Calculated properties

crystal; space group; system; method; ionization energy [eV]
(100) K₃Os(SO₂)(CN)₄·H₂O surface; P1̄; terminated by half a layer of K over H, from the bulk band edges; r2SCAN+rVV10; 4.60
(001) ZrP₂S₈ surface; P4̄n2; terminated by S over half a layer of S, P and S, from the bulk band edges; r2SCAN+rVV10; 6.30
(112) GaNi₂Ti₂Sb surface; I4̄2d; terminated by GaSb over 2 Ni, from the bulk band edges; r2SCAN meta-GGA; 5.03
(001) BaOHBr surface; Pnma; terminated by Br over BaH, from the bulk band edges; HSE06 hybrid DFT; 7.02
(001) double perovskite NbGdBa₂O₆ surface; I4/m; terminated by GdNbO₄ over O, from the bulk band edges; r2SCAN meta-GGA; 5.33
(100) PdTe₂O₅ surface; C2/c; terminated by Te over 2 O, from the bulk band edges; r2SCAN+rVV10; 4.82
(110) Rb₂AgS₃C₃N₃ surface; P2₁/c; terminated by half a layer of Ag over Ag, from the bulk band edges; HSE06 hybrid DFT; 6.02
(011̄2) Ru₃HfBa₄O₁₂ surface; R3̄m; terminated by BaO over BaO₂, from the bulk band edges; r2SCAN meta-GGA; 3.13
(0001) GaInMnF₆ surface; P312; terminated by half a layer of In over 3 F, from the bulk band edges; HSE06 hybrid DFT; 6.39
Ruddlesden-Popper Sr2TiO4; I4/mmm; (001) surface, ending in O over Sr, from the bulk band edges; HSE06 hybrid DFT; 4.73
W3MoSe4S4; P-6m2; (0001) surface, ending in S over W, S, Se and Mo, from the bulk band edges; HSE06 hybrid DFT; 5.39
(011) C₄H₁₄CdCl₄N₂ surface; P2₁/c; terminated by Cl over Cd₂Cl₂, from the bulk band edges; HSE06 hybrid DFT; 8.09